Computed values

Task: estimate the DFT (PBEsol) result for boron at the (11-24)[1-100] symmetric tilt grain boundary in hcp ruthenium (0.65 nm² per solute atom) (remark: the same calculation in r2SCAN missed its lab check).
Answer: segregation energy at the most stable site, relative to an interstitial site in bulk Ru (negative = favorable segregation) -2.52 eV

Task: estimate the DFT (r2SCAN) result for O at the coincidence interface of Ru(0001) with β-Si3N4(0001) (most stable interstitial site, solute density one per 1.58 nm², cells matched 25:3 at the surfaces, in-plane twist 30°, Si3N4 strains 2.6% and 2.6%) (remark: not checked against measurements; an idealized interface, with no sites tried inside the Si3N4).
Answer: impurity segregation energy, bulk Ru interstitial site as zero (negative = exothermic segregation) -3.43 eV

Task: estimate the RPBE result for interfacial N at coincident Ru(0001)/low-quartz SiO2(0001) (O-terminated) (area per solute 0.82 nm², supercell with 13:4 surface cells, rotation angle 13.9°, in-plane strains in SiO2 of -0.9% and -0.9%) (remark: not checked against measurements; an idealized interface, with no sites tried inside the SiO2).
Answer: segregation energy at the most stable site, relative to an interstitial site in bulk Ru (negative = favorable segregation) -1.83 eV

Task: estimate the RPBE result for N at the Ru(0001)/TiN(111) coincidence interface with Ti-terminated TiN (area per solute 1.01 nm², supercell with 16:13 surface cells, rotation angle 13.9°, in-plane strains in TiN of 0.3% and 0.3%) (remark: not checked against measurements; an idealized interface, with no sites tried inside the TiN).
Answer: segregation energy at the most stable site, relative to an interstitial site in bulk Ru (negative = favorable segregation) -2.78 eV

Task: estimate the RPBE result for oxygen at the coincidence-lattice interface between Ru(0001) and the Si-terminated (111) face of cubic 3C-SiC (area per solute 0.76 nm², supercell with 4:3 surface cells, rotation angle 30°, in-plane strains in SiC of 1.4% and 1.4%) (remark: not checked against measurements; an idealized interface, with no sites tried inside the SiC).
Answer: segregation energy at the most stable site, relative to an interstitial site in bulk Ru (negative = favorable segregation) -2.59 eV